DFT results

According to PBE, tetragonal Li2CaSiO4 [I-42m, No. 121] (pressure: 5 GPa) has a direction-averaged hole mass m_h (harmonic mean) of 1.843 m0. According to GFN1-xTB (tight binding), monoclinic WMo2S6 [Cm, No. 8] (+1.5% (001) biaxial strain) has a direction-averaged hole mass m_h (harmonic mean) of 0.851 m0, an energy relative to the unstrained structure of 4.877 meV/atom and an average in-plane normal stress (+ tensile, − compressive) of 2.938 GPa. According to LDA, SnGeSSe [Pmn21] has a direction-averaged hole mass m_h (harmonic mean) of 0.317 m0. According to LDA, hexagonal ordered MoSe0.5Te1.5 [P-6m2, No. 187] has a direction-averaged hole mass m_h (harmonic mean) of 1.481 m0.